First-principles data

crystal & theory & remark & energy required to form a Cu vacancy [eV] & copper self-interstitial formation energy [eV] \\
\hline
Cu self-diffusion along the Σ27 (115)[1-10] symmetric tilt grain boundary in fcc Cu & DFT (PBEsol) & the same calculation in r2SCAN missed its lab check & 0.95 & 1.55 \\